DFT results

crystal	theory	remark	magnetization M [μB per atom]
fenaksite (KNaFeSi4O10)	r2SCAN+U	the magnetic order is undecided	0.24